[r2SCAN+rVV10] alpha-cristobalite SiO2 (101) surface carrying 4.9 × 10¹⁴ single silanols/cm², band of the torsion of OH bonded to Si (mixed with the C-O stretch of O bonded to Al and C; the lower in wavenumber of 2 such; one mode per cell) at the reacting site after the step O-SiMe3* + AlMe2(OiPr) → O-AlMe(OiPr)* + SiMe4 (earlier: SiMe3(NMe2) binds at O-H and loses NMe2 as HNMe2), computational cell 1.6 nm² in area (remark: not checked against measurements; the product may have lower forms): infrared intensity (per cell, field normal to the surface) = 0.1 km/mol